Benchmark for Ba2SiSe4 (P21/m)

### Density
| source | value | notes |
|---|---|---|
| HSEsol | 4.97 g/cm³ | calculated |
| r²SCAN+rVV10 | 4.89 g/cm³ | calculated |
| hybrid DFT (HSE06) | 4.756 g/cm³ | calculated |
| DFT (PBE) | 4.68 g/cm³ | calculated |
| r²SCANh | 4.76 g/cm³ | calculated |
| DFT (r2SCAN) | 4.76 g/cm³ | calculated |
| measured | 4.9 g/cm³ | monoclinic, calculated from X-ray cell |